r²SCAN on r²SCAN+rVV10 geometries predicts that a Si atom (in Cl3Si; bonded to 3 Cl, and to O of the surface) of reacted SiCl4 (split into Cl3Si (on O) and Cl (on Si)) on dehydrated a-SiO$_2$ surface carrying free OH groups (1.4 per nm²) alongside strained, exposed Si atoms (surface coverage 0.69 nm⁻²) (remark: one small patch, and a learned potential made the glass; the surface is metastable, as it has a lower form; other products may be lower) has a Bader charge of Si (ground state) of 3.00 e, a Bader charge of Si (with the core hole, counting its charge) of 2.68 e and an adsorbate's gain of Bader electrons with the core hole (which overstates the charge transfer) of 0.23.
r²SCAN on r²SCAN+rVV10 geometries predicts that a surface Si atom (bonded to H and 3 Si; 0.5 Å below the adsorbate-free surface's top heavy atom) beside reacted B2H6 (rearranged) on bare Si(100), with buckled dimers (p(2×2)) (coverage 0.85 per nm²) (remark: other products may be lower) has a Bader charge of Si (ground state) of 0.09 e and a Bader charge of Si (with the core hole, counting its charge) of -0.78 e.